Simulation summary

formula; symmetry; case; functional; remark; relative formation energy of O (most stable site = 0) under extreme Si-rich conditions, at which a native defect forms at no energy cost [eV]; formation energy relative to the most stable O site, at the midpoint of the chemical potential range [eV]
nickel silicide NiSi; Pnma; O substituting for Si in an off-center position; RPBE; not checked against measurements; 3.31; 1.44